Calculated properties

crystal, space group, case, method, remark, strain-induced change in total energy [meV atom⁻¹]
BaNiO2, No. 63, under biaxial strain of +2.4% in the (100) plane, DFT (r2SCAN), doubtful: two programs disagree under PBEsol, 9.518